First-principles data

With r2SCAN, we obtain for MnP-type palladium monogermanide a ΔHf of -0.4 eV/atom. Calculations on Li2MgGeTe4 in I-4 with HSE06 yield a ΔHf of -0.7 eV/atom.